Relaxed structures from a DFT study of an ordered alloy with Bi on 1 of 8 As sites in GaAs (F-43m); neutral Ga8As7Bi cell of symmetry F-43m, in tension along [111]

They can include metastable forms, forms that only their symmetry keeps from distorting, and reference structures, such as a clean host or a free molecule. Many lattices were held, and may come from another functional.

The crystal with its guest (Ga8As7Bi), relaxed in r2SCAN with its tensile strain held at 1% and its other strains free:
{"group": "R3m", "cell": {"a": 8.128, "c": 20.14}, "sites": [["As", "3a", 0, 0, 0.6248], ["As", "9b", 0.1667, 0.3334, 0.9581], ["As", "9b", 0.1668, 0.3336, 0.4582], ["Bi", "3a", 0, 0, 0.1244], ["Ga", "3a", 0, 0, 0.5005], ["Ga", "3a", 0, 0, 0.9939], ["Ga", "9b", 0.0163, 0.5081, 0.5024], ["Ga", "9b", 0.1673, 0.3345, 0.3334]]}

The crystal with its guest (Ga8As7Bi), relaxed in r2SCAN with its tensile strain held at 2.5% and its other strains free:
{"group": "R3m", "cell": {"a": 8.108, "c": 20.439}, "sites": [["As", "3a", 0, 0, 0.6245], ["As", "9b", 0.1669, 0.3337, 0.4581], ["As", "9b", 0.1669, 0.3337, 0.9577], ["Bi", "3a", 0, 0, 0.1236], ["Ga", "3a", 0, 0, 0.5008], ["Ga", "3a", 0, 0, 0.9939], ["Ga", "9b", 0.0158, 0.5079, 0.5028], ["Ga", "9b", 0.1674, 0.3347, 0.3338]]}

The crystal with its guest (Ga8As7Bi), relaxed in r2SCAN with its tensile strain held at 5% and its other strains free:
{"group": "R3m", "cell": {"a": 8.08, "c": 20.937}, "sites": [["As", "3a", 0, 0, 0.6241], ["As", "9b", 0.1671, 0.3342, 0.4581], ["As", "9b", 0.1672, 0.3344, 0.9573], ["Bi", "3a", 0, 0, 0.1222], ["Ga", "3a", 0, 0, 0.5009], ["Ga", "3a", 0, 0, 0.9937], ["Ga", "9b", 0.0148, 0.5074, 0.5033], ["Ga", "9b", 0.1676, 0.3351, 0.3343]]}

The crystal with its guest (Ga8As7Bi), relaxed in r2SCAN with its tensile strain held at 7.5% and its other strains free:
{"group": "R3m", "cell": {"a": 8.057, "c": 21.436}, "sites": [["As", "3a", 0, 0, 0.6241], ["As", "9b", 0.1672, 0.3344, 0.4582], ["As", "9b", 0.1673, 0.3346, 0.957], ["Bi", "3a", 0, 0, 0.1213], ["Ga", "3a", 0, 0, 0.501], ["Ga", "3a", 0, 0, 0.9938], ["Ga", "9b", 0.0142, 0.5071, 0.5037], ["Ga", "9b", 0.1676, 0.3352, 0.3344]]}

The crystal with its guest (Ga8As7Bi), relaxed in r2SCAN with its tensile strain held at 10% and its other strains free:
{"group": "R3m", "cell": {"a": 8.043, "c": 21.935}, "sites": [["As", "3a", 0, 0, 0.6239], ["As", "9b", 0.1673, 0.3346, 0.9571], ["As", "9b", 0.1674, 0.3348, 0.4584], ["Bi", "3a", 0, 0, 0.121], ["Ga", "3a", 0, 0, 0.5004], ["Ga", "3a", 0, 0, 0.9943], ["Ga", "9b", 0.0143, 0.5071, 0.504], ["Ga", "9b", 0.1677, 0.3353, 0.3339]]}

The crystal with its guest (Ga8As7Bi), relaxed in r2SCAN with its tensile strain held at 12.5% and its other strains free:
{"group": "R3m", "cell": {"a": 8.031, "c": 22.433}, "sites": [["As", "3a", 0, 0, 0.6243], ["As", "9b", 0.1673, 0.3345, 0.957], ["As", "9b", 0.1675, 0.335, 0.4592], ["Bi", "3a", 0, 0, 0.1206], ["Ga", "3a", 0, 0, 0.5001], ["Ga", "3a", 0, 0, 0.9944], ["Ga", "9b", 0.014, 0.507, 0.504], ["Ga", "9b", 0.1676, 0.3352, 0.3333]]}

The crystal with its guest (Ga8As7Bi), relaxed in r2SCAN with its tensile strain held at 17.5% and its other strains free:
{"group": "R3m", "cell": {"a": 8.024, "c": 23.43}, "sites": [["As", "3a", 0, 0, 0.6241], ["As", "9b", 0.0028, 0.5014, 0.6232], ["As", "9b", 0.1673, 0.3345, 0.4641], ["Bi", "3a", 0, 0, 0.1217], ["Ga", "3a", 0, 0, 0.5015], ["Ga", "3a", 0, 0, 0.9972], ["Ga", "9b", 0.0005, 0.5003, 0.993], ["Ga", "9b", 0.0157, 0.5079, 0.5049]]}

The crystal with its guest (Ga8As7Bi), relaxed in r2SCAN with its tensile strain held at 16.25% and its other strains free:
{"group": "R3m", "cell": {"a": 8.023, "c": 23.181}, "sites": [["As", "3a", 0, 0, 0.6252], ["As", "9b", 0.1669, 0.3338, 0.9574], ["As", "9b", 0.1679, 0.3358, 0.4614], ["Bi", "3a", 0, 0, 0.1209], ["Ga", "3a", 0, 0, 0.4987], ["Ga", "3a", 0, 0, 0.9948], ["Ga", "9b", 0.0141, 0.507, 0.5042], ["Ga", "9b", 0.1673, 0.3346, 0.3305]]}

The crystal with its guest (Ga8As7Bi), relaxed in r2SCAN with its tensile strain held at 15% and its other strains free:
{"group": "R3m", "cell": {"a": 8.023, "c": 22.932}, "sites": [["As", "3a", 0, 0, 0.3754], ["As", "9b", 0.0006, 0.5003, 0.3762], ["As", "9b", 0.0022, 0.5011, 0.8727], ["Bi", "3a", 0, 0, 0.8791], ["Ga", "3a", 0, 0, 0.0052], ["Ga", "3a", 0, 0, 0.5006], ["Ga", "9b", 0.0016, 0.5008, 0.002], ["Ga", "9b", 0.1737, 0.3475, 0.829]]}

The crystal with its guest (Ga8As7Bi), relaxed in PBEsol with its tensile strain held at 1% and its other strains free:
{"group": "R3m", "cell": {"a": 8.112, "c": 20.109}, "sites": [["As", "3a", 0, 0, 0.3752], ["As", "9b", 0.0004, 0.5002, 0.3753], ["As", "9b", 0.1667, 0.3334, 0.2085], ["Bi", "3a", 0, 0, 0.8756], ["Ga", "3a", 0, 0, 0.0063], ["Ga", "3a", 0, 0, 0.4993], ["Ga", "9b", 0.0012, 0.5006, 0.9998], ["Ga", "9b", 0.175, 0.35, 0.8309]]}

The crystal with its guest (Ga8As7Bi), relaxed in PBEsol with its tensile strain held at 2.5% and its other strains free:
{"group": "R3m", "cell": {"a": 8.092, "c": 20.407}, "sites": [["As", "3a", 0, 0, 0.3755], ["As", "9b", 0.0003, 0.5001, 0.8752], ["As", "9b", 0.0009, 0.5004, 0.3756], ["Bi", "3a", 0, 0, 0.8768], ["Ga", "3a", 0, 0, 0.0065], ["Ga", "3a", 0, 0, 0.4991], ["Ga", "9b", 0.0015, 0.5008, 0.9994], ["Ga", "9b", 0.1745, 0.3491, 0.8305]]}

The crystal with its guest (Ga8As7Bi), relaxed in PBEsol with its tensile strain held at 5% and its other strains free:
{"group": "R3m", "cell": {"a": 8.061, "c": 20.905}, "sites": [["As", "3a", 0, 0, 0.6241], ["As", "9b", 0.167, 0.334, 0.458], ["As", "9b", 0.1674, 0.3348, 0.9573], ["Bi", "3a", 0, 0, 0.1218], ["Ga", "3a", 0, 0, 0.501], ["Ga", "3a", 0, 0, 0.9935], ["Ga", "9b", 0.0149, 0.5074, 0.5035], ["Ga", "9b", 0.1676, 0.3352, 0.3345]]}

The crystal with its guest (Ga8As7Bi), relaxed in PBEsol with its tensile strain held at 7.5% and its other strains free:
{"group": "R3m", "cell": {"a": 8.035, "c": 21.403}, "sites": [["As", "3a", 0, 0, 0.6238], ["As", "9b", 0.1672, 0.3343, 0.458], ["As", "9b", 0.1676, 0.3352, 0.9569], ["Bi", "3a", 0, 0, 0.1208], ["Ga", "3a", 0, 0, 0.5011], ["Ga", "3a", 0, 0, 0.9935], ["Ga", "9b", 0.0143, 0.5072, 0.504], ["Ga", "9b", 0.1678, 0.3355, 0.3347]]}

The crystal with its guest (Ga8As7Bi), relaxed in PBEsol with its tensile strain held at 10% and its other strains free:
{"group": "R3m", "cell": {"a": 8.016, "c": 21.901}, "sites": [["As", "3a", 0, 0, 0.3763], ["As", "9b", 0.0012, 0.5006, 0.8751], ["As", "9b", 0.0024, 0.5012, 0.3766], ["Bi", "3a", 0, 0, 0.8801], ["Ga", "3a", 0, 0, 0.0068], ["Ga", "3a", 0, 0, 0.4989], ["Ga", "9b", 0.0024, 0.5012, 0.9987], ["Ga", "9b", 0.1736, 0.3473, 0.829]]}

The crystal with its guest (Ga8As7Bi), relaxed in PBEsol with its tensile strain held at 12.5% and its other strains free:
{"group": "R3m", "cell": {"a": 7.998, "c": 22.398}, "sites": [["As", "3a", 0, 0, 0.6237], ["As", "9b", 0.1675, 0.3349, 0.4586], ["As", "9b", 0.1678, 0.3356, 0.9567], ["Bi", "3a", 0, 0, 0.1197], ["Ga", "3a", 0, 0, 0.5007], ["Ga", "3a", 0, 0, 0.9936], ["Ga", "9b", 0.014, 0.507, 0.5048], ["Ga", "9b", 0.1679, 0.3358, 0.334]]}

The crystal with its guest (Ga8As7Bi), relaxed in PBEsol with its tensile strain held at 17.5% and its other strains free:
{"group": "R3m", "cell": {"a": 7.982, "c": 23.394}, "sites": [["As", "3a", 0, 0, 0.6241], ["As", "9b", 0.1667, 0.3334, 0.9566], ["As", "9b", 0.1679, 0.3359, 0.4618], ["Bi", "3a", 0, 0, 0.1204], ["Ga", "3a", 0, 0, 0.4997], ["Ga", "3a", 0, 0, 0.995], ["Ga", "9b", 0.0146, 0.5073, 0.5057], ["Ga", "9b", 0.1673, 0.3347, 0.3295]]}

The crystal with its guest (Ga8As7Bi), relaxed in PBEsol with its tensile strain held at 15% and its other strains free:
{"group": "R3m", "cell": {"a": 7.986, "c": 22.896}, "sites": [["As", "3a", 0, 0, 0.3761], ["As", "9b", 0.0018, 0.5009, 0.3767], ["As", "9b", 0.0021, 0.501, 0.8735], ["Bi", "3a", 0, 0, 0.8803], ["Ga", "3a", 0, 0, 0.0061], ["Ga", "3a", 0, 0, 0.4998], ["Ga", "9b", 0.0023, 0.5011, 0.0009], ["Ga", "9b", 0.1737, 0.3475, 0.8281]]}

The crystal with its guest (Ga8As7Bi), relaxed in PBEsol with its tensile strain held at 16.25% and its other strains free:
{"group": "R3m", "cell": {"a": 7.981, "c": 23.145}, "sites": [["As", "3a", 0, 0, 0.6238], ["As", "9b", 0.1672, 0.3345, 0.9565], ["As", "9b", 0.1676, 0.3353, 0.4607], ["Bi", "3a", 0, 0, 0.1198], ["Ga", "3a", 0, 0, 0.5005], ["Ga", "3a", 0, 0, 0.9943], ["Ga", "9b", 0.0145, 0.5072, 0.5054], ["Ga", "9b", 0.1676, 0.3352, 0.3312]]}

The crystal with its guest (Ga8As7Bi), relaxed in RPBE with its tensile strain held at 1% and its other strains free:
{"group": "R3m", "cell": {"a": 8.329, "c": 20.639}, "sites": [["As", "3a", 0, 0, 0.6248], ["As", "9b", 0.0002, 0.5001, 0.6247], ["As", "9b", 0.1669, 0.3338, 0.4583], ["Bi", "3a", 0, 0, 0.1245], ["Ga", "3a", 0, 0, 0.5006], ["Ga", "3a", 0, 0, 0.9939], ["Ga", "9b", 0.0163, 0.5081, 0.5023], ["Ga", "9b", 0.1673, 0.3346, 0.3334]]}

The crystal with its guest (Ga8As7Bi), relaxed in RPBE with its tensile strain held at 2.5% and its other strains free:
{"group": "R3m", "cell": {"a": 8.313, "c": 20.946}, "sites": [["As", "3a", 0, 0, 0.3755], ["As", "9b", 0.0001, 0.5, 0.3756], ["As", "9b", 0.0007, 0.5004, 0.8751], ["Bi", "3a", 0, 0, 0.8763], ["Ga", "3a", 0, 0, 0.006], ["Ga", "3a", 0, 0, 0.4993], ["Ga", "9b", 0.0016, 0.5008, 0.9996], ["Ga", "9b", 0.1745, 0.349, 0.8306]]}

The crystal with its guest (Ga8As7Bi), relaxed in RPBE with its tensile strain held at 5% and its other strains free:
{"group": "R3m", "cell": {"a": 8.286, "c": 21.457}, "sites": [["As", "3a", 0, 0, 0.3757], ["As", "9b", 0.0006, 0.5003, 0.376], ["As", "9b", 0.001, 0.5005, 0.8751], ["Bi", "3a", 0, 0, 0.8775], ["Ga", "3a", 0, 0, 0.0061], ["Ga", "3a", 0, 0, 0.4992], ["Ga", "9b", 0.0019, 0.5009, 0.9993], ["Ga", "9b", 0.1741, 0.3482, 0.8302]]}

The crystal with its guest (Ga8As7Bi), relaxed in RPBE with its tensile strain held at 7.5% and its other strains free:
{"group": "R3m", "cell": {"a": 8.265, "c": 21.967}, "sites": [["As", "3a", 0, 0, 0.3758], ["As", "9b", 0.0009, 0.5005, 0.3761], ["As", "9b", 0.0013, 0.5006, 0.8749], ["Bi", "3a", 0, 0, 0.8783], ["Ga", "3a", 0, 0, 0.0061], ["Ga", "3a", 0, 0, 0.4993], ["Ga", "9b", 0.002, 0.501, 0.9993], ["Ga", "9b", 0.1739, 0.3478, 0.8298]]}

The crystal with its guest (Ga8As7Bi), relaxed in RPBE with its tensile strain held at 10% and its other strains free:
{"group": "R3m", "cell": {"a": 8.25, "c": 22.478}, "sites": [["As", "3a", 0, 0, 0.6241], ["As", "9b", 0.1671, 0.3341, 0.9572], ["As", "9b", 0.1675, 0.335, 0.4587], ["Bi", "3a", 0, 0, 0.1214], ["Ga", "3a", 0, 0, 0.5002], ["Ga", "3a", 0, 0, 0.9943], ["Ga", "9b", 0.0146, 0.5073, 0.5039], ["Ga", "9b", 0.1678, 0.3357, 0.3336]]}

The crystal with its guest (Ga8As7Bi), relaxed in RPBE with its tensile strain held at 12.5% and its other strains free:
{"group": "R3m", "cell": {"a": 8.239, "c": 22.989}, "sites": [["As", "3a", 0, 0, 0.6244], ["As", "9b", 0.167, 0.3339, 0.9573], ["As", "9b", 0.1677, 0.3354, 0.4595], ["Bi", "3a", 0, 0, 0.1214], ["Ga", "3a", 0, 0, 0.4995], ["Ga", "3a", 0, 0, 0.9946], ["Ga", "9b", 0.0149, 0.5074, 0.504], ["Ga", "9b", 0.1678, 0.3356, 0.3325]]}

The crystal with its guest (Ga8As7Bi), relaxed in RPBE with its tensile strain held at 15% and its other strains free:
{"group": "R3m", "cell": {"a": 8.232, "c": 23.5}, "sites": [["As", "3a", 0, 0, 0.3751], ["As", "9b", 0, 0.5, 0.3758], ["As", "9b", 0.0024, 0.5012, 0.8724], ["Bi", "3a", 0, 0, 0.8782], ["Ga", "3a", 0, 0, 0.0049], ["Ga", "3a", 0, 0, 0.5015], ["Ga", "9b", 0.0017, 0.5009, 0.0028], ["Ga", "9b", 0.1743, 0.3485, 0.8293]]}

The crystal with its guest (Ga8As7Bi), relaxed in RPBE with its tensile strain held at 17.5% and its other strains free:
{"group": "R3m", "cell": {"a": 8.238, "c": 24.011}, "sites": [["As", "3a", 0, 0, 0.3765], ["As", "9b", 0.1671, 0.3343, 0.2005], ["As", "9b", 0.1699, 0.3399, 0.7105], ["Bi", "3a", 0, 0, 0.8762], ["Ga", "3a", 0, 0, 0.4957], ["Ga", "3a", 0, 0, 0.9998], ["Ga", "9b", 0.1681, 0.3363, 0.3444], ["Ga", "9b", 0.1763, 0.3526, 0.8286]]}

The crystal with its guest (Ga8As7Bi), relaxed in RPBE with its tensile strain held at 13.6% and its other strains free:
{"group": "R3m", "cell": {"a": 8.234, "c": 23.214}, "sites": [["As", "3a", 0, 0, 0.6245], ["As", "9b", 0.1668, 0.3337, 0.9573], ["As", "9b", 0.1677, 0.3353, 0.4603], ["Bi", "3a", 0, 0, 0.1215], ["Ga", "3a", 0, 0, 0.4995], ["Ga", "3a", 0, 0, 0.9948], ["Ga", "9b", 0.015, 0.5075, 0.5041], ["Ga", "9b", 0.1676, 0.3352, 0.3315]]}
